Computed values

r2SCAN+rVV10 run on GeO2(110) (rutile) with a fluorinated surface of 5.6 terminal and 5.6 bridging F per square nanometre, etch step *GeF2 + *O + HF(g) + H2O(g) → *GeF2-F + *O-H + H2O(g) (HF splitting its H-F bond over GeF2 and O, with H2O as the proton's relay), initial Ge coordination: O at 1.84, O at 1.84, O at 1.86, O at 1.86, F at 1.92, F at 1.92 Å, lateral cell area 1.07 nm² (remark: other bonds change too; sensitive to the slab's thickness; the saddle covers only part of the step; charges from the smooth valence density) finished: AIM atomic charge of the reacting Ge at the TS geometry = 2.58 e, AIM atomic charge of the reacting F at the TS geometry = -0.72 e